With DFT-HSE06, we obtain for a Ga vacancy neighboring Mn substituting for Ga in α-GaN (charge +1, spin 2, about C1 symmetry, nucleus: Mn with 4 N at 1.68 to 1.86 Å, part of the defect and with the most spin) (remark: transition-metal guests' couplings missed their lab check; a state with opposed spins is lower; the ground state is unsure; the orbital term is left out, and may be large) a ⁵⁵Mn principal hyperfine coupling constant of smallest magnitude of -9.51 MHz, a ⁵⁵Mn principal hyperfine coupling constant of intermediate magnitude of -32.9 MHz, an A(⁵⁵Mn) principal value of largest magnitude of -76.3 MHz and a contact hyperfine coupling of manganese-55 arising from core spin polarization of -134 MHz.